Simulation summary

ZnInAl3 (Cm) was studied in r2SCAN, where its lowest optical phonon at the zone centre (negative if imaginary) equals 60.25 cm⁻¹. CN (Pnnm, No. 58) (+1.6% biaxial strain in the (010) plane) was studied in r2SCAN, where its calculated smallest direct gap equals 4.491 eV.